First-principles data

Q: What does r²SCAN give for La₂Rh₃Ga₅ intermetallic (Ibam, no. 72)?
A: The number of electrons in occupied 4s states per Ga atom is 1.1, the occupied Ga 4s band centre relative to EF is -6.47 eV, the number of electrons in occupied 4p states per Ga atom is 2.1 and the occupied Ga 4p band centre relative to EF is -2.93 eV.